Calculated properties

At the RPBE level, chromium grain boundary diffusion in fcc gold at the Σ9 (221)[1-10] symmetric tilt GB (remark: the same calculation in r2SCAN missed its lab check) shows an E_seg relative to the most stable bulk Au site (negative = bound) of 0.00 eV.